Simulation summary

Within HSE06 ΔSCF, a Ge atom (bonded to 2 Si at 2.40 Å and 2 Ge at 2.43 to 2.44 Å; 3.9 Å from the defect's centre; 4.9 Å into the Si0.5Ge0.5 from the interface) at a Si vacancy (charge 0; 2.1 Å into the Si0.5Ge0.5 from the interface) in a stack of pseudomorphic Si0.5Ge0.5 on Si(001) (remark: atoms' shifts narrowly missed their lab check; one small model of the interface) is found to have a Ge 2p core-level shift relative to the same atom in the defect-free structure of -0.10 eV.
An O atom (of a hydroxyl; neighbours Zn at 2.11 Å (which has 5 O), In at 2.15 Å (5 O); H at 0.968 Å; 0.97 Å from the defect) at interstitial H (charge -1; as a hydroxyl; nearest metals In at 2.7 Å, Zn at 2.7 Å, Ga at 2.8 Å, Zn at 2.8 Å and Zn at 3.3 Å) in amorphous oxide with a metal composition of In:Ga:Zn = 5:1:6 was studied in DFT (r2SCAN) (remark: not checked against measurements; a learned potential made the glass; it may ionize in a larger cell; metals trap two of the electrons, and in HSE06 such forms are almost never as stable as charge +1; without the cell's charged background, about 0.2 eV higher per unit of positive charge; with the core hole its sign may differ), where its O 1s binding energy shift in the initial-state approximation, relative to the O mean in the pristine film equals -0.50 eV and its ΔE$_{B}$(O 1s, initial state) with respect to the same site in the defect-free cell equals -0.23 eV.
The (Cu$_\text{Zn}$ + Al$_\text{Zn}$) complex in wurtzite zinc(II) oxide (charge +1, spin 1/2, about Cs symmetry, nucleus: O with 1 Al at 1.77 Å, 2 Zn at 2.01 to 2.02 Å and 1 Cu at 2.18 Å, 2.18 Å from the atom with the most spin) was studied in hybrid DFT (HSE06), where its ¹⁷O A-tensor eigenvalue of smallest magnitude equals 1.68 MHz, its intermediate-magnitude principal value of the ¹⁷O hyperfine tensor equals 2.28 MHz, its principal component of A(¹⁷O) with the largest absolute value equals -2.46 MHz and its core contribution to the ¹⁷O Fermi contact term equals 0.69 MHz.
Within r2SCAN on r2SCAN+rVV10 geometries, a surface N atom (bonded to 5 Ti, and to Si of the adsorbate; 0.3 Å above the adsorbate-free surface's top heavy atom) beside intact adsorbed Si(OEt)4 on clean TiN(100) (surface coverage 0.86 nm⁻²) is found to have a ground-state q$_{Bader}$(N) of -1.97 e.
The (Se$_\text{P}$ + Mg$_\text{In}$) complex in zincblende indium(III) phosphide (charge 0, atom: In with 3 P at 2.54 Å and 1 Se at 2.70 Å, 2.7 Å from the defect) was studied in DFT (r2SCAN), where its In Bader charge q (ground state) equals 0.85 e and its shift in the QTAIM atomic charge of In from its value in the defect-free crystal equals 0.03 e.
the reactant complex of the gas-phase protolysis Ta(CH3)2Cl2I + HI → Ta(CH3)Cl2I2 + CH4 (singlet) was studied in ωB97M-V//ωB97X-D3(BJ) (remark: not checked against measurements), where its enthalpy change from the free reactants at 298 K equals -9.0 kJ mol⁻¹.
A Ga atom (bonded to 5 O; 3.66 Å from the defect) at interstitial H (charge +1; as a hydroxyl; nearest metals Ga at 2.4 Å, Ga at 2.4 Å, Ga at 2.8 Å, Zn at 3.0 Å and Ga at 3.1 Å) in amorphous In-Ga-Zn oxide (In:Ga:Zn = 1:4:1) was studied in LAK on r2SCAN geometries (remark: such values missed their lab check; a learned potential made the glass), where its C_Q(⁷¹Ga) equals 19.2 MHz.
Within r2SCAN on r2SCAN+rVV10 geometries, a surface Ru atom (bonded to O and 9 Ru, and to O of the adsorbate; 1.1 Å below the adsorbate-free surface's top heavy atom) beside intact adsorbed (3-aminopropyl)triethoxysilane on Ru(0001) with a quarter monolayer of atomic oxygen adsorbed at hcp hollows in a (2×2) arrangement (surface coverage 0.57 nm⁻²) is found to have a ground-state q$_{Bader}$(Ru) of 0.31 e and a Bader charge on Ru in the core-hole state, including the charge of the hole of 0.00 e.
Within RPBE//r2SCAN+rVV10, the reaction MoF6 → MoF5* + F* (dissociative adsorption) on bare Co(0001) (0.84 nm² cell) (remark: r2SCAN+rVV10 missed its lab check on barriers; a higher saddle may lie on the way; the saddle covers only a later part of the step; the saddle covers only part of the step) is found to have a reverse barrier of 0.25 eV.
Within PBEsol (partly with r2SCAN force constants) + T-matrix and Boltzmann transport, Ge on Zr's site in monoclinic ZrO2 (P21/c) (neutral, 1e20 defects/cm³, axes a < b < c) (remark: the same calculation in r2SCAN missed its lab check; the host's anharmonic force constants fit less well than usual) is found to have a lattice contribution to the thermal conductivity parallel to a at 300 K of 9.56 W/m-K, a lattice thermal conductivity along the b axis at 300 K of 11.2 W/m-K and a lattice thermal conductivity κ$_{L}$ along c* at 300 K of 8.52 W/m-K.
Within DFT (r2SCAN), an O atom (bonded to 2 Ga and 1 Zn; 3.91 Å from the defect) at interstitial H (charge -1; as a hydroxyl; nearest metals Zn at 2.4 Å, Ga at 2.5 Å, Ga at 2.6 Å, Zn at 2.6 Å and Ga at 2.9 Å) in gallium zinc oxide (amorphous, 1 Ga per 1 Zn) (remark: not checked against measurements; a learned potential made the glass; metals trap two of the electrons; without the cell's charged background, about 0.2 eV higher per unit of positive charge; with the core hole its sign may differ) is found to have an O 1s binding energy shift in the initial-state approximation, relative to the O mean in the pristine film of 0.08 eV and a ΔE$_{B}$(O 1s, initial state) with respect to the same site in the defect-free cell of 0.10 eV.
an extra Pt atom in amorphous InGaZnO4 (charge +3, Fermi level at mid-gap, mean over cells' lowest sites) was studied in PBEsol on r2SCAN geometries (remark: not checked against measurements; a learned potential made the glass), where its formation energy in the Pt-rich limit (bulk Pt reference) equals 0.67 eV and its solution energy relative to an isolated Pt atom equals -5.75 eV.
bond scission in Mo(NH3)(CO)6* to give Mo(CO)6* and NH3* on a β-Mo2N(001) slab terminated by Mo and N atoms was studied in harmonic transition-state theory on RPBE//rev-vdW-DF2 (remark: the program warned about an electronic state; only an estimate, as no saddle converged), where its log10 of the site-normalized backward rate constant in s⁻¹ at unit coverages, 300 °C equals -7.3.
A Zn atom (neighbours O at 1.88, 1.91, 2.03 and 2.17 Å; nearest metal In at 3.05 Å; 3.6 Å from the defect) at an O vacancy (charge +2; the missing O was bonded to 3 In; nearest metals In at 2.1 Å, In at 2.5 Å, In at 2.8 Å, Zn at 3.0 Å and Zn at 3.3 Å) in amorphous In-Zn oxide (In:Zn = 2:1) was studied in DFT (r2SCAN) (remark: such values missed their lab check; a learned potential made the glass; includes a lasting rearrangement of the glass; the sign means little, as η is near 1), where its C_Q (e²qQ/h) of ⁶⁷Zn equals 27.0 MHz and its quadrupolar asymmetry parameter η$_{Q}$ equals 0.91.
Within LAK on r2SCAN geometries, an O atom (neighbours In at 2.10 Å (which has 5 O), In at 2.10 Å (4 O), In at 2.26 Å (5 O), In at 2.34 Å (5 O); 2.89 Å from the defect) at an O vacancy holding one H (charge 0; as H on metal; the missing O was bonded to 4 In; nearest metals In at 2.4 Å, In at 2.5 Å, In at 2.5 Å, In at 2.5 Å and In at 2.6 Å) in In$_{2}$O$_{3}$ in the amorphous phase (remark: not checked against measurements; a learned potential made the glass; it may ionize in a larger cell; this form is never the stable one in HSE06) is found to have a ¹⁷O a$_{iso}$ of -52.9 MHz, a ¹⁷O hyperfine coupling A$_{xx}$ (smallest-magnitude principal value) of -44.1 MHz, a ¹⁷O hyperfine principal value (intermediate in magnitude) of -44.4 MHz and a principal value of A(¹⁷O) with the largest magnitude of -70.2 MHz.
Within DFT (r2SCAN), an O atom (bonded to 3 In and 1 Zn; 2.61 Å from the defect) at an O vacancy holding one H (charge -1; as H on metal; the missing O was bonded to 2 In and 1 Ga; nearest metals In at 1.9 Å, In at 2.1 Å, Ga at 2.4 Å, Ga at 3.3 Å and Ga at 3.4 Å) in amorphous oxide with a metal composition of In:Ga:Zn = 3:2:1 (remark: such values missed their lab check; a learned potential made the glass; it may ionize in a larger cell; metals trap two of the electrons, and in HSE06 such forms are almost never as stable as charge +1) is found to have a C_Q(¹⁷O) of 1.78 MHz and a quadrupolar asymmetry parameter η$_{Q}$ of 0.46.